{"compound": "CdZnTe2", "space_group": "R3m, #160", "system": "+1.2% shear, axes [1-100] and [0001]", "method": "DFT-PBEsol", "mean distance to the nearest neighbour [Å]": 2.678, "shortest distance from Te to its first shell of neighbours [Å]": 2.630, "longest distance from Te to its first shell of neighbours [Å]": 2.800}
{"compound": "SnSi2O6", "space_group": "C2, #5", "system": "in the unit cell of Si2GeO6", "method": "DFT-PBE", "mean distance to the nearest neighbour [Å]": 1.665, "mean distance from the Sn site to its 4 nearest neighbours [Å]": 1.946}
{"compound": "Bi2VAsO8", "space_group": "I-4, #82", "system": "biaxially strained by +1.6% in the (110) plane, cell otherwise fixed", "method": "DFT-PBE", "mean distance to the nearest neighbour [Å]": 1.862, "shortest distance from V to its first shell of neighbours [Å]": 1.750, "longest distance from V to its first shell of neighbours [Å]": 1.751}
{"compound": "Pb2ZrHfO6", "space_group": "Cm", "system": "on the lattice of Pb2ZrTiO6", "method": "DFT-PBE", "mean distance to the nearest neighbour [Å]": 2.092, "mean distance from the Hf site to its 4 nearest neighbours [Å]": 2.017}